Computed values

DFT-HSE06 run on PbBaSi₃O₉ (space group P6̄c2) finished: calculated band gap = 4.21 eV
DFT-r2SCAN run on Pd₅Fe₄B (space group Cm) finished: calculated band gap = 0.00 eV